Computed values

amorphous Al$_{2}$O$_{3}$ with 7.2×10¹⁴ OH/cm², reaction O-[C3H9Si]* + MoO2Cl2 → O-MoOCl2(O[C3H9Si])* at a full inhibitor layer of hexamethyldisilazane (bound by SiMe3(NHSiMe3) + H* → SiC3H9* + SiC3H11N; 2.7 per nm²), 1.11 nm² cell, gas at 10 Pa by transition-state theory on HSE06-D3(BJ)//r²SCAN+rVV10 (remark: not checked against measurements; one patch of a glass that a learned potential made; the product can fall back, so it assumes a further step that takes 1 s; the slab has a lower form; with estimated vibrations) => base-10 logarithm of the per-site net rate in s⁻¹ at 250 °C, assuming no competing reactions -9.6, base-10 logarithm of the per-site net rate in s⁻¹ at 400 °C, assuming no competing reactions -9.8, base-10 logarithm of the per-site net rate in s⁻¹ at 550 °C, assuming no competing reactions -10.4
Zr(NEtMe)4 adsorbed on a free monolayer of MoS2, coverage 0.72 per nm², intact by r²SCAN+rVV10 => deformation energy of the surface 0.00 eV, deformation energy of the adsorbate 0.28 eV, interaction energy of the strained adsorbate and surface in the distortion/interaction analysis -1.15 eV, adsorption energy contribution from nonlocal vdW correlation -0.88 eV
monoclinic HfO2 (P21/c), La on Hf's site next to interstitial H, charge -1, spin 1/2, about C1 symmetry, nucleus: Hf with 7 O at 2.04 to 2.24 Å, 5.64 Å from the atom with the most spin by r²SCAN on HSE06 geometries (remark: hardly checked against measurements for such a metal; this charge is never the stable one; the orbital term is left out, and may be large; the isotropic part lacks core polarization) => isotropic hyperfine coupling constant of ¹⁷⁷Hf 12.8 MHz, dipolar ¹⁷⁷Hf hyperfine coupling constant T (A∥ = a$_{iso}$ + 2T) -0.38 MHz
the gas-phase dissociative ionization e⁻ + GeF4(OH2) → GeF3(OH2)⁺ + F + 2 e⁻ by B2GP-PLYP-D3(BJ)//ωB97X-D3(BJ) (remark: not checked against measurements) => thermodynamic threshold (T = 0 K) 12.87 eV